Simulation summary

Q: What does r²SCAN give for tetragonal NdAlSi (space group I4_1md)?
A: The E_f is -0.74 eV atom⁻¹.